Ti2TaVO8 [Pmm2] by PBE (remark: doubtful: it includes the strain energy of another functional's geometry) => ΔH_mix relative to TiVO₄ (P21/m) and TiTaO₄ (P21/m) -46.54 meV/atom